DFT results

Lu2WMo in P4mm; PET-OMat-S (machine-learned potential); elastic stiffness constant C44: 19.98 GPa; Hill-averaged Poisson ratio: 0.306; isotropic aggregate VP: 3.130 km/s; transverse wave speed cT in a polycrystalline solid: 1.656 km/s; Debye temperature (elastic): 197.1 K
NaGaPH in P3m1; PET-MAD-S 1.6 (machine-learned potential); elastic stiffness constant C44: 19.97 GPa; Hill-averaged Poisson ratio: 0.214; isotropic aggregate VP: 5.165 km/s; transverse wave speed cT in a polycrystalline solid: 3.117 km/s; Debye temperature (elastic): 396.4 K